DFT results

Co2 Cu3 La1 (Cmmm, #65), double counting: fixed, bands: pbesol, kelvin: 600 by PBEsol+DMFT at 600 K with a fixed double counting, paramagnetic => DMFT bandgap Eg in the PM phase 0.0 eV, m*/m_band (DMFT) 2.02, γ_DMFT per f.u. 36.9 mJ/(mol K²), max. long-lived local moment mz (DMFT, PM phase) 0.72 μB, largest DMFT instantaneous local moment m_inst along the spin quantisation axis 1.56 μB